crystal, space group, system, theory, ionization potential [eV], lab value
LiSbSe2(010) slab, P21/m, 17.2 Å slab, rev-vdW-DF2, 5.09, -
ordered W0.5Mo0.5S2, Pm, "atomically thin sheet, 1-layer", revPBE, 5.70, -
alpha-quartz SiO2, P3221, "(0001) surface, 9.1 Å film", HSE06@PBE, 9.76, SiO2 (amorphous): ionisation energy = 9.4 eV
c-Na3PS4(001) slab, -, 6.9 Å slab, PBE+D3, 6.05, -
H2NiO2, P-3m1, "sheet, 1 layer", r2SCAN+rVV10, 2.88, -
KCNS, Pbcm, "(010) surface, 9.9 Å film", r2SCAN+rVV10, 6.21, -
AsBiGaIn(11-20) slab, P3m1, 4.3 Å slab, r2SCAN meta-GGA, 5.11, -
Si-XII(11-20) slab, -, "slab thickness 7.0 Å, H-passivated", DFT (PBEsol), 4.79, -
Ag3In2BiO6, C2/m, "(010) surface, 5.1 Å film", vdW-DF-cx, 4.83, -
O5Ta2(010) slab, Pmmn, 19.7 Å slab, DFT (PBE), 5.61, -
vacancy-ordered double perovskite Cl6Cs2Hf(111) slab, -, 11.9 Å slab, HSE06@PBE, 7.81, -
AlAs2Ga2Sb(100) slab, I-4m2, 8.2 Å slab, DFT (PBEsol), 4.77, -